Simulation summary

Q: What does DFT-PBEsol give for CoInCu4 (space group Pm)?
A: The net magnetic moment μ is 0.21 Bohr magnetons per atom.